{"formula": "Fr₂AsBr₅", "sg": "I4mm", "xc": "r2SCAN+rVV10", "electron effective mass [mₑ]": 0.93}
{"formula": "UNF", "sg": "P4/nmm", "xc": "r2SCAN", "electron effective mass [mₑ]": 7.10}
{"formula": "Na2CrH5", "sg": "Pnma", "xc": "r2SCAN", "electron effective mass [mₑ]": 2.60}
{"formula": "TiMn₇Ca₆Sr₂O₂₄", "sg": "P1", "xc": "r2SCAN+U", "electron effective mass [mₑ]": 0.63}
{"formula": "CdHgBr₂", "sg": "R-3m", "xc": "r2SCAN+rVV10", "electron effective mass [mₑ]": 0.28}
{"formula": "Cr₄GaNaS₈", "sg": "F-43m", "xc": "r2SCAN", "electron effective mass [mₑ]": 0.50}
{"formula": "K₂Cu₂S₃O₁₂", "sg": "P2₁2₁2₁", "xc": "r2SCAN", "electron effective mass [mₑ]": 37.00}
{"formula": "PbNaF₅", "sg": "C2/c", "xc": "r2SCAN", "electron effective mass [mₑ]": 0.93}
{"formula": "PuRb₄F₁₀", "sg": "P4/m", "xc": "r2SCAN", "electron effective mass [mₑ]": 15.00}
{"formula": "InCsPo₂", "sg": "I4/mcm", "xc": "r2SCAN+rVV10", "electron effective mass [mₑ]": 0.28}
{"formula": "Nd2NiO4", "sg": "I4/mmm", "xc": "r2SCAN+U", "electron effective mass [mₑ]": 0.48}
{"formula": "Sc₃CeLi₄Se₈", "sg": "R-3m", "xc": "r2SCAN", "electron effective mass [mₑ]": 0.71}